First-principles data

With r²SCAN+rVV10, we obtain for orthorhombic In1 S3 Sb1 (Pnma) an In-projected mean phonon frequency of 119 1/cm, a Sb-projected mean phonon frequency of 103 1/cm and a S-projected mean phonon frequency of 232 1/cm.

With r²SCAN+U+rVV10, we obtain for VO(OH)2 (C2/c) a V-projected mean phonon frequency of 342 1/cm, an O-projected mean phonon frequency of 467 1/cm and a H-projected mean phonon frequency of 1634 1/cm.

Calculations on cubic Co1 K2 N6 Na1 O12 (Fm3̄) with r²SCAN+U yield a K-projected mean phonon frequency of 106 1/cm, a Na-projected mean phonon frequency of 120 1/cm, a Co-projected mean phonon frequency of 330 1/cm, a N-projected mean phonon frequency of 832 1/cm and an O-projected mean phonon frequency of 454 1/cm.

With r²SCAN+U, we obtain for CaVSi2O6 (C2/c) a Ca-projected mean phonon frequency of 209 1/cm, a V-projected mean phonon frequency of 266 1/cm, a Si-projected mean phonon frequency of 586 1/cm and an O-projected mean phonon frequency of 508 1/cm.

Calculations on hexagonal F6 Ga3 O6 Rb1 Se2 (P6₃mc) with DFT-r2SCAN yield a Rb-projected mean phonon frequency of 46 1/cm, a Ga-projected mean phonon frequency of 247 1/cm, a Se-projected mean phonon frequency of 273 1/cm, an O-projected mean phonon frequency of 460 1/cm and a F-projected mean phonon frequency of 308 1/cm.

Calculations on Ag6V2O5(AsO4)2 (C2/c) with DFT-r2SCAN yield an Ag-projected mean phonon frequency of 79 1/cm, a V-projected mean phonon frequency of 356 1/cm, an As-projected mean phonon frequency of 315 1/cm and an O-projected mean phonon frequency of 426 1/cm.

With DFT-r2SCAN, we obtain for monoclinic O6 Pt1 Sn1 Sr2 (P2₁/c) a Sr-projected mean phonon frequency of 142 1/cm, a Pt-projected mean phonon frequency of 194 1/cm, a Sn-projected mean phonon frequency of 215 1/cm and an O-projected mean phonon frequency of 405 1/cm.

With DFT-r2SCAN, we obtain for monoclinic O7 S2 Sr2 (Cm) a Sr-projected mean phonon frequency of 130 1/cm, a S-projected mean phonon frequency of 599 1/cm and an O-projected mean phonon frequency of 475 1/cm.

With r²SCAN+rVV10, we obtain for r-boron nitride a B-projected mean phonon frequency of 908 1/cm and a N-projected mean phonon frequency of 774 1/cm.

With DFT-r2SCAN, we obtain for PtGaO4 (I41md) a Pt-projected mean phonon frequency of 211 1/cm, a Ga-projected mean phonon frequency of 220 1/cm and an O-projected mean phonon frequency of 500 1/cm.

With DFT-r2SCAN, we obtain for SrGaAsO (P63mc) a Sr-projected mean phonon frequency of 129 1/cm, a Ga-projected mean phonon frequency of 189 1/cm, an As-projected mean phonon frequency of 164 1/cm and an O-projected mean phonon frequency of 388 1/cm.

Calculations on monoclinic Ba1 O4 Sb2 (C2/m) with r²SCAN+rVV10 yield a Ba-projected mean phonon frequency of 103 1/cm, a Sb-projected mean phonon frequency of 158 1/cm and an O-projected mean phonon frequency of 387 1/cm.

Calculations on trigonal Fe1 Mn2 O9 Sr3 (P3̄m1) with r²SCAN+U yield a Sr-projected mean phonon frequency of 131 1/cm, a Mn-projected mean phonon frequency of 308 1/cm, a Fe-projected mean phonon frequency of 247 1/cm and an O-projected mean phonon frequency of 377 1/cm.

With DFT-r2SCAN, we obtain for monoclinic Ge3 Ni5 (C2/c) a Ni-projected mean phonon frequency of 183 1/cm and a Ge-projected mean phonon frequency of 174 1/cm.

With r²SCAN+rVV10, we obtain for monoclinic manganese bismuth selenide (C2/m) a Bi-projected mean phonon frequency of 74 1/cm, a Mn-projected mean phonon frequency of 127 1/cm and a Se-projected mean phonon frequency of 127 1/cm.

With DFT-r2SCAN, we obtain for orthorhombic O1 Si1 Ti3 (Cmcm) a Ti-projected mean phonon frequency of 255 1/cm, a Si-projected mean phonon frequency of 341 1/cm and an O-projected mean phonon frequency of 434 1/cm.

With DFT-r2SCAN, we obtain for trigonal O6 Pd1 Pt1 Te1 (P3̄1c) a Pd-projected mean phonon frequency of 152 1/cm, a Pt-projected mean phonon frequency of 203 1/cm, a Te-projected mean phonon frequency of 246 1/cm and an O-projected mean phonon frequency of 477 1/cm.

Calculations on hexagonal Lu1 O19 Ta7 (P6̄c2) with DFT-r2SCAN yield a Lu-projected mean phonon frequency of 92 1/cm, a Ta-projected mean phonon frequency of 182 1/cm and an O-projected mean phonon frequency of 462 1/cm.

With DFT-r2SCAN, we obtain for Hf2TlC (P63/mmc) a Hf-projected mean phonon frequency of 142 1/cm, a Tl-projected mean phonon frequency of 82 1/cm and a C-projected mean phonon frequency of 570 1/cm.

Calculations on cubic Ca6 Ge1 O8 (Fm3̄m) with DFT-r2SCAN yield a Ca-projected mean phonon frequency of 241 1/cm, a Ge-projected mean phonon frequency of 247 1/cm and an O-projected mean phonon frequency of 390 1/cm.

With DFT-r2SCAN, we obtain for RbCON4H (P-1) a Rb-projected mean phonon frequency of 74 1/cm, a C-projected mean phonon frequency of 962 1/cm, an O-projected mean phonon frequency of 467 1/cm, a N-projected mean phonon frequency of 706 1/cm and a H-projected mean phonon frequency of 1674 1/cm.

Calculations on triclinic Fe9 O10 (P1̄) with r²SCAN+U yield a Fe-projected mean phonon frequency of 206 1/cm and an O-projected mean phonon frequency of 388 1/cm.

Calculations on cubic Ca1 Rh2 Sn1 (Fm3̄m) with DFT-r2SCAN yield a Ca-projected mean phonon frequency of 239 1/cm, a Rh-projected mean phonon frequency of 126 1/cm and a Sn-projected mean phonon frequency of 131 1/cm.

With r²SCAN+rVV10, we obtain for tetragonal C₆H₄MoN₆O₈Zn₂ (I4̄2m) a Zn-projected mean phonon frequency of 182 1/cm, a Mo-projected mean phonon frequency of 300 1/cm, a C-projected mean phonon frequency of 876 1/cm, an O-projected mean phonon frequency of 449 1/cm, a N-projected mean phonon frequency of 808 1/cm and a H-projected mean phonon frequency of 1649 1/cm.

With DFT-r2SCAN, we obtain for rhombohedral Bi1 Ca1 O3 (R3) a Ca-projected mean phonon frequency of 224 1/cm, a Bi-projected mean phonon frequency of 127 1/cm and an O-projected mean phonon frequency of 369 1/cm.

Calculations on monoclinic Al1 F1 O3 Te1 (P2₁/c) with DFT-r2SCAN yield an Al-projected mean phonon frequency of 420 1/cm, a Te-projected mean phonon frequency of 193 1/cm, an O-projected mean phonon frequency of 469 1/cm and a F-projected mean phonon frequency of 348 1/cm.

Calculations on FeB-type LaSi (Pnma) with DFT-r2SCAN yield a La-projected mean phonon frequency of 102 1/cm and a Si-projected mean phonon frequency of 232 1/cm.

With r²SCAN+rVV10, we obtain for LiSb2F7 (Pnma) a Li-projected mean phonon frequency of 388 1/cm, a Sb-projected mean phonon frequency of 158 1/cm and a F-projected mean phonon frequency of 273 1/cm.

Calculations on monoclinic As2 La1 P1 (Pm) with DFT-r2SCAN yield an average phonon frequency of 163 1/cm, a θD (from mean phonon frequency) of 312 K, a maximum phonon gap of 82 1/cm, a vibrational zero-point energy of 30.3 meV/atom and a constant-volume specific heat capacity at 298 K of 0.293 kJ/(kg K).

With DFT-r2SCAN, we obtain for CsClO3 (R3m) a Cs-projected mean phonon frequency of 58 1/cm, a Cl-projected mean phonon frequency of 478 1/cm and an O-projected mean phonon frequency of 404 1/cm.

With r²SCAN+rVV10, we obtain for monoclinic Al2 Ba3 P4 (C2/c) a Ba-projected mean phonon frequency of 82 1/cm, an Al-projected mean phonon frequency of 286 1/cm and a P-projected mean phonon frequency of 237 1/cm.

Calculations on hexagonal As1 B1 Ca3 O3 (P6₃/mmc) with DFT-r2SCAN yield a Ca-projected mean phonon frequency of 195 1/cm, a B-projected mean phonon frequency of 914 1/cm, an As-projected mean phonon frequency of 125 1/cm and an O-projected mean phonon frequency of 471 1/cm.